Crystal & Space group & Functional & Effective electron mass at 3° to the a* axis [m₀] \\
\hline
AgBi₂F₈ & C2/m & r²SCAN & 22 \\